Computed values

| formula | symmetry | functional | remark | energy of formation [eV per atom] | experiment |
|---|---|---|---|---|---|
| tetragonal Fe6Co2MnNi | P4mm | HSE | doubtful: the cell isn't fully relaxed | -0.15 | - |
| orthorhombic RuNi3Cu4 | Cmm2 | MACE-MPA-0 (machine-learned potential) | - | 0.12 | - |
| hexagonal Ba2SrI6 | P-62m | GGA-PBEsol | - | -1.99 | - |
| tetragonal In4GeSb2Se | I-42m | HSE | - | -0.24 | - |
| triclinic In3Ga3P2Sb3As | P1 | MACE-MPA-0 (machine-learned potential) | - | -0.19 | - |
| triclinic C10ZnMn2O10 | P-1 | r2SCAN+rVV10 | - | -0.78 | - |
| tetragonal Pb2HfSe4 | I4/mmm | SCAN+rVV10 | doubtful: it includes the strain energy of another functional's geometry | -0.69 | - |
| Mg2Ga2Sn3 | P-1 | r²SCAN | - | 0.05 | - |
| Al2TeSe2 | P1 | PET-OMat-S (machine-learned potential) | - | -0.70 | - |
| hexagonal Cs6AgAuSe2 | P-6m2 | GGA-PBEsol | - | -0.48 | - |
| rhombohedral In3O | R-3c | r²SCAN | - | -0.46 | - |
| rhombohedral In3GaAl3As7 | R3m | r²SCAN | - | -0.48 | - |
| Cd2Al | Immm | SCAN | doubtful: it includes the strain energy of another functional's geometry | 0.10 | - |
| monoclinic BaSCl | C2/m | r2SCAN+rVV10 | doubtful: it includes the strain energy of another functional's geometry | -2.29 | - |
| orthorhombic CdGeP2 | Amm2 | r2SCAN-L | doubtful: it includes the strain energy of another functional's geometry | -0.02 | CdGeP2 (I-42d): formation enthalpy = -97.2 kJ/mol |
| monoclinic Ca4Ni4Al | C2/m | MACE-MPA-0 (machine-learned potential) | - | -0.26 | - |
| cubic BaYAg4 | F-43m | MS2 | doubtful: it includes the strain energy of another functional's geometry | -0.08 | - |
| rhombohedral InGa6Sb4As3 | R3m | vdW-DF | doubtful: it includes the strain energy of another functional's geometry | -0.17 | - |
| CsMg3CdP3 | Pmm2 | GGA-PBEsol | - | -0.55 | - |
| orthorhombic PbNb6O16 | Amm2 | DFT-LDA | doubtful: it includes the strain energy of another functional's geometry | -2.77 | - |
| tetragonal ZrNiGe2 | P4/nmm | MACE-MPA-0 (machine-learned potential) | - | -0.59 | - |
| Co2NiMoO6 | R3 | GGA-PBEsol | - | -1.27 | - |
| monoclinic In2PdHg2Cl8 | C2/m | PET-OMat-S (machine-learned potential) | doubtful: it includes the strain energy of another functional's geometry | -0.81 | - |
| hexagonal Mo4GaC2P | P-6m2 | GGA-PBEsol | - | -0.24 | - |
| cubic antiperovskite Ca3SnO | - | WC | - | -1.81 | - |
| triclinic Sr5MoCr4O15 | P1 | PBE+U | - | -2.69 | - |
| cubic MnNi7 | Im-3m | PET-OMat-S (machine-learned potential) | - | 0.03 | - |
| orthorhombic Zr2AlO5 | Cmcm | r²SCAN | - | -3.38 | - |
| MgZnSSe | R3m | PET-OMAD-S (machine-learned potential) | - | -1.00 | - |
| tetragonal LaAgIn5 | P4/mmm | r²SCAN | - | -0.36 | - |
| TiCuAl | Imma | HSE | doubtful: it includes the strain energy of another functional's geometry | -0.37 | - |
| orthorhombic Ru4Ni2Pd3 | Immm | GGA-PBEsol | - | 0.15 | - |